Computed values

Q: What does HSE give for B substituting for C (site 1 of 8) in Zr3NbSi4C8 in Pm (1 in 16)?
A: The average DOS within approximately ±0.4 eV of the Fermi level is 0.128 states/eV per atom.

Task: estimate the PBEsol+SOC result for the La-Pt-Ga-Al compound LaPtGa<sub>2</sub>Al<sub>4</sub> in P4/mmm.
Answer: computed band gap E<sub>g</sub> 0.0 eV

Task: estimate the r2SCAN+SOC result for the (100) surface of zirconium indium telluride (ZrInTe) in I4/mmm (d<sub>slab</sub> = 6.0 Å) (remark: doubtful).
Answer: average DOS within approximately ±0.2 eV of the Fermi level 0.744 states/eV per atom

Q: What does GGA-PBEsol give for the Pb<sub>3</sub>Sn<sub>3</sub>SeTe<sub>5</sub>(110) surface in P2/m (d<sub>slab</sub> = 11.6 Å)?
A: The surface formation energy is 0.4 J/m2.